Crystal  System  Method  Remark  Result
the aqueous cleavage of the Si-Si bond of Si(OH)3-Si(OH)3 (a cluster model of silicon) by HF  3 further explicit waters, etchant at 1 mol/L, associative path  PBE0-D3(BJ)/SMD//B3LYP-D4  this method missed its lab check  Gibbs energy change ΔG for forming the prereaction complex from the separated reactants at 25 °C 13.6 kJ mol⁻¹; first transition-state free energy referenced to the reactants at infinite separation (silicon–fluorine bond formation, 25 °C) 51.6 kJ mol⁻¹; free energy of intermediate 1 (adduct) at 25 °C with respect to the separated reactants 38.2 kJ mol⁻¹; free energy of the Si–Si cleavage transition state TS2 at 25 °C relative to the reactants at infinite separation 83.3 kJ mol⁻¹; Gibbs free energy of the second intermediate (bond cleaved, new group on the central atom) relative to the separated reactants at 25 °C 56.9 kJ mol⁻¹; Gibbs energy ΔG of transition state 3 (involving 2 hydrogen transfers) at 25 °C referenced to the reactants at infinite separation 55.8 kJ mol⁻¹
HF attack on a SiF3-NHSi(CH3)3 cluster representing SiCN with Si–N bond rupture in aqueous medium  plus 3 explicit H2O, etchant conc. 1 M, proceeding associatively  r²SCAN-D4/SMD//B3LYP-D4  this method missed its lab check  Gibbs energy change ΔG for forming the prereaction complex from the separated reactants at 25 °C 27.4 kJ mol⁻¹; relative Gibbs free energy of TS1 (Si-F bond forming and 2 H transfers, 25 °C, separated reactants set to zero) 28.8 kJ mol⁻¹; free energy of intermediate 1 (adduct) at 25 °C with respect to the separated reactants 2.6 kJ mol⁻¹; Gibbs free energy of the second intermediate (adduct) relative to the separated reactants at 25 °C -26.2 kJ mol⁻¹; G_rel of the 3rd TS (Si-O bond-forming step, T = 25 °C, zero at separated reactants) -15.3 kJ mol⁻¹; G_rel of the 3rd intermediate (adduct, T = 25 °C, zero at isolated reactants) -56.4 kJ mol⁻¹
Zr–O bond-breaking reaction of Zr(OH)3-OZr(OH)3 (ZrO2 cluster model) in water with NH2OH as the O-nucleophile  pathway with the entering group first bound to the metal, at 1 M etchant with 3 more explicit waters  ωB97M-V/SMD//B3LYP-D4  this method missed its lab check; includes the metal's uptake of water; the metal may hold too few waters; forms with a further bridge, which can be much lower, were left out  Gibbs energy change ΔG for forming the prereaction complex from the separated reactants at 25 °C -51.8 kJ mol⁻¹; Gibbs free energy of the intermediate (bond intact, new non-water ligand on the metal) relative to the separated reactants at 25 °C -97.9 kJ mol⁻¹; ΔG‡(TS2) with respect to the separated reactants for Zr–O bond scission at 25 °C -44.0 kJ mol⁻¹; relative free energy of the product complex (PC) at 25 °C, with the sum of the isolated reactants set to zero -71.5 kJ mol⁻¹
the aqueous oxidation of the In-Sb bond of InCl2(H2O)-SbH2 (a cluster model of InSb) by Br2  3 further explicit waters, etchant at 1 mol/L, multistep oxidation  r²SCAN-D4/SMD//B3LYP-D4  this method missed its lab check; includes the metal's uptake of water; the metal may hold too few waters  Gibbs energy change ΔG for forming the prereaction complex from the separated reactants at 25 °C 12.9 kJ mol⁻¹; Gibbs energy of the intermediate relative to the separated reactants (with the bond whole and no new group other than water on the metal after the oxidant has split, 25 °C) -178.3 kJ/mol; relative free energy of the product complex (PC) at 25 °C, with the sum of the isolated reactants set to zero -221.9 kJ mol⁻¹
the aqueous cleavage of the Al-P bond of Al(OH)2(H2O)-PH2 (a cluster model of AlP) by H3PO4  3 further explicit waters, etchant at 1 mol/L, a path on which the metal first binds the new group  ωB97M-V/SMD//B3LYP-D4  this method missed its lab check; includes the metal's uptake of water; the metal may hold too few waters  Gibbs energy change ΔG for forming the prereaction complex from the separated reactants at 25 °C -11.9 kJ mol⁻¹; G_rel of the 1st intermediate (intact bond, new metal-bound group other than H2O, T = 25 °C, referenced to separated reactants) 3.7 kJ mol⁻¹; free energy of intermediate 2, with the bond unbroken and a new non-aqua ligand on the metal centre, relative to the isolated reactants at 25 °C -40.6 kJ mol⁻¹; ΔG‡ for H transfer via TS3 measured from the separated reactants at 25 °C -8.5 kJ mol⁻¹; Gibbs energy ΔG at 25 °C of the third intermediate referenced to the separated reactants (uncleaved bond, new ligand other than water at the metal centre) -96.6 kJ mol⁻¹; relative free energy of the product complex (PC) at 25 °C, with the sum of the isolated reactants set to zero -120.6 kJ mol⁻¹
NH3-assisted hydrolysis of the Si–O bond in the SiO2 cluster model Si(OSiH3)(OH)F-OSiH3 in aqueous solution  plus 3 explicit H2O, etchant conc. 1 M, proceeding associatively  ωB97M-V/C-PCM//B3LYP-D4  this method missed its lab check  Gibbs energy change ΔG for forming the prereaction complex from the separated reactants at 25 °C 9.5 kJ mol⁻¹; Gibbs free energy difference ΔG at 25 °C of transition state 1 (Si-O formation accompanied by H transfer) with respect to the sum of the isolated reactants 44.4 kJ mol⁻¹; relative Gibbs energy of the intermediate adduct (25 °C, separated reactants taken as zero) 9.4 kJ mol⁻¹; ΔG‡(TS2) with respect to the separated reactants for Si–O bond scission at 25 °C 53.5 kJ mol⁻¹; relative free energy of the product complex (PC) at 25 °C, with the sum of the isolated reactants set to zero 20.8 kJ mol⁻¹
oxidation of the Si–H bond in the SiGe cluster model SiH(GeH3)2–H by ClO⁻ in water  stepwise oxidation mechanism, 3 additional explicit waters, etchant concentration 1 mol/L  LC-ωPBE-D3(BJ)/SMD//B3LYP-D4  this method missed its lab check  Gibbs energy change ΔG for forming the prereaction complex from the separated reactants at 25 °C 32.9 kJ mol⁻¹; first transition-state free energy referenced to the reactants at infinite separation (silicon–oxygen bond formation, 25 °C) 55.2 kJ mol⁻¹; relative Gibbs energy of the intermediate adduct (25 °C, separated reactants taken as zero) 54.9 kJ mol⁻¹; Gibbs energy of the second transition state relative to the separated reactants, H–O forms, Si–H breaks and O–Cl breaks, 25 °C 129.0 kJ mol⁻¹; relative free energy of the product complex (PC) at 25 °C, with the sum of the isolated reactants set to zero -365.2 kJ mol⁻¹
Si–N bond cleavage in the silicon nitride cluster model Si(NHSiH3)2(NH2)-NHSiH3 by F⁻ with NH4⁺ in aqueous solution  reactants plus 3 explicit H2O, preformed etchant complex conc. 1 M, associative mechanism  r²SCAN-D4/SMD//B3LYP-D4  this method missed its lab check  Gibbs energy change ΔG for forming the prereaction complex from the separated reactants at 25 °C 21.7 kJ mol⁻¹; first transition-state free energy referenced to the reactants at infinite separation (silicon–fluorine bond formation, 25 °C) 47.8 kJ mol⁻¹; free energy of intermediate 1 (adduct) at 25 °C with respect to the separated reactants -13.7 kJ mol⁻¹; Gibbs free energy of the second intermediate (adduct) relative to the separated reactants at 25 °C 26.9 kJ mol⁻¹; ΔG‡ for H transfer via TS3 measured from the separated reactants at 25 °C 31.6 kJ mol⁻¹; G_rel of the 3rd intermediate (adduct, T = 25 °C, zero at isolated reactants) 16.9 kJ mol⁻¹
Si–N bond-breaking reaction between OH⁻ and a cluster mimicking silicon nitride (Si(OH)3-NHSiH3) under aqueous conditions  plus 4 explicit H2O, etchant conc. 1 M, proceeding associatively  LC-ωPBE-D3(BJ)/SMD//B3LYP-D4  this method missed its lab check  Gibbs energy change ΔG for forming the prereaction complex from the separated reactants at 25 °C -16.5 kJ mol⁻¹; Gibbs free energy difference ΔG at 25 °C of transition state 1 (Si-O formation accompanied by H transfer) with respect to the sum of the isolated reactants 45.0 kJ mol⁻¹; free energy of intermediate 1 (adduct) at 25 °C with respect to the separated reactants 16.0 kJ mol⁻¹; Gibbs energy ΔG of transition state 2 (transfer of hydrogen) relative to the infinitely separated reactants at 25 °C 45.0 kJ mol⁻¹; Gibbs free energy of the second intermediate (adduct) relative to the separated reactants at 25 °C 29.1 kJ mol⁻¹; relative free energy of the product complex (PC) at 25 °C, with the sum of the isolated reactants set to zero -42.4 kJ mol⁻¹
aqueous-phase oxidation of SiH2(SiH3)-SiH3 (a model cluster for silicon) by HO2⁻ at the Si-Si bond  stepwise oxidation mechanism, 2 additional explicit waters, etchant concentration 1 mol/L  LC-ωPBE-D3(BJ)/SMD//B3LYP-D4  this method missed its lab check  Gibbs energy change ΔG for forming the prereaction complex from the separated reactants at 25 °C 34.4 kJ mol⁻¹; G_rel (intermediate, scissile bond intact, 25 °C, zero at separated reactants) 35.1 kJ mol⁻¹; Gibbs free energy of TS2 (Si–O formation, Si–Si and O–O cleavage, H transfer) relative to the separated reactants at 25 °C 86.5 kJ mol⁻¹; relative free energy of the product complex (PC) at 25 °C, with the sum of the isolated reactants set to zero -480.7 kJ mol⁻¹
HF attack on a GeH2F-SiH3 cluster representing SiGe with Ge–Si bond rupture in aqueous medium  1 M etchant, +3 explicit H2O, direct reaction, no adduct formed  DLPNO-CCSD(T)/CBS//B3LYP-D4 plus ωB97M-V/SMD solvation  this method missed its lab check  Gibbs energy change ΔG for forming the prereaction complex from the separated reactants at 25 °C 26.6 kJ mol⁻¹; free energy of activation for Ge–F bond formation with Ge–Si bond cleavage and 3 hydrogen transfers at 25 °C, measured from the isolated reactants 174.3 kJ mol⁻¹; relative free energy of the product complex (PC) at 25 °C, with the sum of the isolated reactants set to zero 5.6 kJ mol⁻¹
H3PO4 attack on a Si(OH)3-OSi(OH)3 cluster representing SiO2 with Si–O bond rupture in aqueous medium  plus 2 explicit H2O, etchant conc. 1 M, proceeding associatively  ωB97M-V/SMD//B3LYP-D4  this method missed its lab check  Gibbs energy change ΔG for forming the prereaction complex from the separated reactants at 25 °C 2.3 kJ mol⁻¹; first transition-state free energy referenced to the reactants at infinite separation (silicon–oxygen bond formation, 25 °C) 40.6 kJ mol⁻¹; free energy of intermediate 1 (adduct) at 25 °C with respect to the separated reactants 39.9 kJ mol⁻¹; Gibbs energy ΔG of transition state 2 (transfer of hydrogen) relative to the infinitely separated reactants at 25 °C 61.1 kJ mol⁻¹; Gibbs free energy of the second intermediate (adduct) relative to the separated reactants at 25 °C 51.9 kJ mol⁻¹; ΔG(separated reactants → Si-O cleavage TS3) at 25 °C 68.6 kJ mol⁻¹